Simulation summary

Task: estimate the at 1064 nm, r2SCAN carried to HSE06's gap by Miller's rule result for Aurivillius-phase Ti5Bi4Sr2O18 [Aea2] (wavelength: 1064).
Answer: largest phase-matched effective d at 1064 nm 0.00 pm/V, phase-matched d²/n³ at 1064 nm 0.00 pm²/V², powder's d at 1064 nm 6.00 pm/V and largest d for like polarisations at 1064 nm 11.93 pm/V

Q: What does at 1064 nm, r2SCAN carried to HSE06's gap by Miller's rule give for Ba5Nb2O10 [Cmc21] (wavelength: 1064)?
A: The largest phase-matched effective d at 1064 nm is 0.95 pm/V, the phase-matched d²/n³ at 1064 nm is 0.12 pm²/V², the powder's d at 1064 nm is 1.11 pm/V and the largest d for like polarisations at 1064 nm is 1.56 pm/V.